r²SCAN+rVV10 gives PdTeO3 [C2/m, No. 12] a calculated direct band gap with SOC of 0.42 eV.

r²SCAN+rVV10 gives La2PbBr2 [P-3m1, No. 164] a calculated direct band gap with SOC of 0.53 eV.

r²SCAN+rVV10 gives BiCaCsO3 [P21/m, No. 11] a calculated direct band gap with SOC of 2.92 eV.

r²SCAN+rVV10 gives ThS2Br2 [C2/m] a calculated direct band gap with SOC of 2.45 eV.